Calculated properties

Calculations on In2BNAs2 (Cm) with r²SCAN yield a mass density of 6.008 g/cm³, a mean nearest-neighbor separation of 1.971 Å, a unit-cell parameter a of 12.15 Å, a unit-cell parameter b of 3.716 Å, a lattice parameter c of 5.427 Å and an angle between the a and c axes of the conventional cell of 114.2 deg. Calculations on Al3Au2Zn (P4/mmm) with r²SCAN yield a mass density of 9.173 g/cm³, a mean nearest-neighbor separation of 2.616 Å, a unit-cell parameter a of 3.501 Å, a lattice parameter c of 7.977 Å and an avg. NN distance at the Al site (14 neighbors) of 2.986 Å. Calculations on cubic Cs₂KRhH₆ (cesium potassium rhodium hydride) (Fm-3m) with r²SCAN yield a mass density of 3.968 g/cm³, a mean nearest-neighbor separation of 2.084 Å, a unit-cell parameter a of 8.849 Å and an avg. NN distance at the Rh site (6 neighbors) of 1.679 Å. Calculations on NaP3 (I4/mcm) with r²SCAN yield a mass density of 1.864 g/cm³, a mean nearest-neighbor separation of 2.288 Å, a unit-cell parameter a of 7.418 Å, a lattice parameter c of 7.505 Å and an avg. NN distance at the Na site (8 neighbors) of 3.294 Å.